Calculations on the reaction Ir(Me-amd)(CO)* → Ir(Me-amd)* + CO* on Ir(111) (Me-amd: N,N'-dimethylacetamidinate) with rev-vdW-DF2 yield a Ir-C distance in the transition state (breaking bond) of 2.47 Å, a magnitude of the transition state's imaginary frequency (rigid slab) of 141 cm-1, a net Bader charge on the adsorbate in the transition state of 0.12 e and a zero-point correction to the forward barrier of -0.05 eV.

Calculations on Ir(CH2CHCH2)(CO)* → Ir(CO)* + CH2CHCH2* on Si-terminated IrSi(011) (lattice parameters b < a < c) with rev-vdW-DF2 yield a Ir-C distance in the transition state (breaking bond) of 3.05 Å, a magnitude of the transition state's imaginary frequency (rigid slab) of 56 cm-1, a net Bader charge on the adsorbate in the transition state of -1.09 e and a zero-point correction to the forward barrier of -0.01 eV.